DFT results

Within r2SCAN, Co$_7$Pd$_2$S$_8$ (No. 160) is found to have a shear modulus of 40 GPa and a Young's modulus of 103 GPa.

Within r2SCAN+U, O$_6$RuTi$_2$ (No. 65) is found to have a shear modulus of 107 GPa and a Young's modulus of 279 GPa.

MgCu4Sn-type MgNi$_4$Y was studied in r2SCAN, where its shear modulus equals 63 GPa and its Young's modulus equals 163 GPa.

TiV5GaSb (Pmm2) was studied in r2SCAN, where its shear modulus equals 59 GPa and its Young's modulus equals 151 GPa.